Calculated properties

Formula & System & Functional & Remark & two-body interaction energy at 0.25 Å separation [eV] & two-body interaction energy at 0.3 Å separation [eV] & two-body interaction energy at 0.35 Å separation [eV] & two-body interaction energy at 0.4 Å separation [eV] & two-body interaction energy at 0.45 Å separation [eV] & two-body interaction energy at 0.5 Å separation [eV] \\
\hline
isolated neutral V–Tc diatomic system & state: lowest found, energy reference: free atoms & scalar-relativistic r2SCAN & not checked against measurements & 10157.2 & 6733.8 & 4493.3 & 3126.9 & 2246.5 & 1648.3 \\